[DFT-r2SCAN] Fe1 Li1 Ni1 O3 (P3m1, trigonal): maximum local moment m_max = 3.77 μ_B, magnetisation μ_0M = 0.00 T, ferromagnetic stabilization energy relative to the lowest competing magnetic order = -74 meV per magnetic atom
[DFT-r2SCAN] Y4Zr3O12 (P1): ρ = 5.45 g/cc, E_compound − E_competing phases = 31 meV atom⁻¹, atomization energy per atom = 7.37 eV per atom